crystal; symmetry; theory; mean phonon frequency ⟨ω⟩ for Mg atoms [1/cm]; mean phonon frequency ⟨ω⟩ for Mo atoms [1/cm]; mean phonon frequency ⟨ω⟩ for N atoms [1/cm]
Mg3MoN4; C2/m; r2SCAN; 316; 283; 531